Calculated properties

Crystal  Symmetry  Case  Method  DFT-RPBE adsorption energy Ead of molecularly adsorbed CO [eV]
trinickel boride (Ni3B)  Pnma  (010) facet  RPBE  -1.67